## underdense amorphous InGaZnO4 of density 5.53 g/cm³, O atom (bonded to 2 Ga and 2 Zn; 2.87 Å from the defect) at interstitial H (charge -1; as H on metal; nearest metals Ga at 1.7 Å, Zn at 1.8 Å, Zn at 2.1 Å, Zn at 3.3 Å and Ga at 3.7 Å)
HSE06 on r2SCAN geometries results
remark: such values missed their lab check; a learned potential made the glass; usually not the lowest form at this charge; includes a lasting rearrangement of the glass
quadrupole coupling C_Q of ¹⁷O: -3.24 MHz

## amorphous In-Ga-Zn oxide (In:Ga:Zn = 2:2:1), O atom (bonded to 3 Ga at 1.84 to 2.07 Å), defect-free, quenched sample 7
HSE06 on r2SCAN geometries results
remark: such values missed their lab check; a learned potential made the glass
quadrupole coupling C_Q of ¹⁷O: 3.39 MHz

## amorphous mixed oxide of indium, gallium and zinc in the atomic proportions 2:1:2, O atom (bonded to 1 In and 2 Zn at 1.87 to 2.08 Å), defect-free, quenched sample 4
r2SCAN with semicore states results
remark: such values missed their lab check; a learned potential made the glass
quadrupole coupling C_Q of ¹⁷O: 4.27 MHz

## amorphous In-Ga-Zn oxide (In:Ga:Zn = 1:1:2), O atom (bonded to 2 In, 1 Ga and 1 Zn; 2.77 Å from the defect) at interstitial H (charge -1; as a hydroxyl; nearest metals In at 2.5 Å, In at 2.6 Å, Zn at 2.6 Å, Zn at 2.8 Å and In at 2.9 Å)
DFT (r2SCAN) results
remark: such values missed their lab check; a learned potential made the glass; metals trap two of the electrons, and in HSE06 such forms are almost never as stable as charge +1; the sign means little, as η is near 1
quadrupole coupling C_Q of ¹⁷O: 2.72 MHz
field-gradient asymmetry η: 0.93